Calculations on Cu<sub>2</sub>InGaO<sub>4</sub> [P2/m, no. 10] with GGA-PBE yield a calculated lowest direct band-gap energy E<sub>dir</sub> of 0.638 eV.
Calculations on CuAuO<sub>2</sub> [R-3m, no. 166] (at 6 gigapascals) with GGA-PBEsol (remark: doubtful) yield a V/N of 11.3 Å³/atom.
Calculations on Nb<sub>2</sub>S<sub>3</sub>Se [P-3m1, no. 164] with GGA-PBE (remark: doubtful: it includes the strain energy of another functional's geometry) yield a relative energy vs. the P-6m2 ordering with 15% heteroatomic pairs of -3.863 meV per atom.
Calculations on MgZnSe2 [P-4m2] (+1% biaxial strain in the (100) plane) with GGA-PBEsol yield a direction-averaged hole mass m<sub>h</sub> (harmonic mean) of 0.330 m_0.